First-principles data

r2SCAN+rVV10 run on nickel cobalt selenide NiCo2Se6 [C2/m] finished: interband ε2 (0.5 eV) = 22, interband ε2 (0.75 eV) = 20, interband ε2 (1 eV) = 20, interband ε2 (1.25 eV) = 29, interband ε2 (1.5 eV) = 22, interband ε2 (2 eV) = 17
r2SCAN meta-GGA run on WNiIr2 [I4/mmm] finished: interband ε2 (3 eV) = 37, interband ε2 (5 eV) = 10